Calculated properties

* PdO2F2 in P-1: TASK mean electron mass 2.52 electron masses
* SnPbYI7 in Cm: rev-vdW-DF2 mean electron mass 0.34 electron masses
* LiCd2GaS4 in I-42m: r²SCAN mean electron mass 0.23 electron masses
* CsRbLi2Mg2O4 in Cm: r²SCAN mean electron mass 0.43 electron masses
* ZnSiO3 in R32: r²SCAN mean electron mass 0.34 electron masses
* MgCdZn4O6 in P3m1: r²SCAN mean electron mass 0.23 electron masses
* GaAlBAs3 in P3m1: TM mean electron mass 0.13 electron masses
* Rb2PbSe2O8 in R-3m: r²SCAN mean electron mass 0.60 electron masses
* Li2HgSiS2Se2 in Fmm2: mTASK mean electron mass 0.27 electron masses
* CaAg2SiTe4 in I-42m: EV93 mean electron mass 0.29 electron masses
* Na2BiIO6 in Fm-3m: PBEsol mean electron mass 0.28 electron masses
* PoTe3Se8 in C2: r²SCAN mean electron mass 0.14 electron masses
* CsNaMg2P2 in P4mm: LDA mean electron mass 0.18 electron masses
* BeCd2Zn5Se8 in R3m: PBEsol mean electron mass 0.09 electron masses
* CdZn2STe2 in I-4m2: r²SCAN mean electron mass 0.12 electron masses
* IrBiS in Pca2_1: r²SCAN mean electron mass 0.94 electron masses
* NaBTiO4 in I-4: r²SCAN (remark: doubtful) mean electron mass 4.49 electron masses
* LaPdP in F-43m: r²SCAN mean electron mass 0.52 electron masses
* InBr2I in P6_3/mmc: HSE06 mean electron mass 0.72 electron masses
* BeCu2SnTe4 in I-4: HLE17 mean electron mass 0.22 electron masses
* Al6NP5 in Pmm2: r2SCAN+D3(BJ)-ATM mean electron mass 0.28 electron masses
* In2SbPS6 in Pmn2_1: PBEsol mean electron mass 0.43 electron masses
* Cs2HfBr2I4 in C2/m: PBEsol (remark: doubtful) mean electron mass 0.99 electron masses
* NaSrCO3F in P-6m2: MS2 mean electron mass 0.67 electron masses